MAX-phase Zr2GaC was studied in r2SCAN+SOC, where its density of states N(E) averaged over approximately E_F ± 0.2 eV equals 0.320 states/eV per atom. HgAlGaSe2 [C2/m] was studied in GGA-PBEsol, where its average distance from Ga to its 4 nearest neighbors equals 2.486 Å and its average distance from Al to its 4 nearest neighbors equals 2.439 Å. Within GGA-PBEsol, Cd5Ag [P4/mmm] is found to have a cell volume per atom of 20 A^3/atom. Within SevenNet-0 (machine-learned potential), Pd5Au2Cu [I4/mmm] is found to have a formation enthalpy of -0.1 eV atom⁻¹. Within r²SCAN, Y2ScGaN [P4/mmm] is found to have a cell length a of 4.734 Å, a unit-cell parameter c of 4.408 Å, a ρ of 5.152 g/cm^3 and an average nearest-neighbor distance ⟨d_NN⟩ of 2.475 Å. Within HSE03, Ag4Zn2Al [Cmmm] is found to have a calculated E_gap of 0.0 eV. lutetium borate [Pmmn] was studied in r²SCAN, where its θ_D from elastic constants equals 384.8 K. Within SevenNet-0 (machine-learned potential), MgNbIrZn [F-43m] is found to have a shear modulus (VRH average) of 19.51 GPa, an aggregate Young's modulus Y (VRH) of 56.08 GPa, an elastic constant C11 of 174.9 GPa, an elastic constant C12 of 134.5 GPa, an elastic constant C44 of 19.06 GPa and a VRH Poisson's ratio of 0.437.